formula; symmetry; case; theory; theoretical minimum vertical band gap [eV]; expt.
ordered GaAs0.5Sb0.5; Pmn21; (1 0 0) surface, 6.2 Å film; HISS; 0.851; bulk GaAs0.5Sb0.5 (alloy, F-43m): band gap = 0.81 eV
ordered Ga0.5Al0.5As0.5Sb0.5; Pmc21; (0 1 0) surface, 14.4 Å film; BEEF-vdW; 0.398; -
AuTe2Cl; Cm; (0 1 0) surface, 8.0 Å film; HSE06; 0.629; -
Na2MgSnSe4; I-4; (1 0 0) surface, 17.2 Å film; PBEsol; 1.663; -
K2MgH4; I4/mmm; (1 0 0) surface, 10.0 Å film; optB88-vdW; 3.161; -
MgC2 (magnesium acetylide); P42/mnm; (1 1 0) surface, 13.9 Å film; HISS; 4.239; -
ordered Cd0.4Zn0.6S0.4Te0.6; R3m; (11-20) surface, 8.4 Å film; HSE06; 2.395; -
InAl3BAs5; R3m; (11-20) surface, 7.9 Å film; HSE06; 1.763; -
BaSe2O5; C2/c; sheet, 1 layer; HSE06+D3; 4.809; -
CaHgO2; R-3m; (11-20) surface, 7.1 Å film; HSE06; 4.096; -
CsHgBrI2; P21/m; -; PBEsol; 2.036; -
Mg2SeI2; R-3m; isolated sheet, 1 layer; LDA; 2.917; -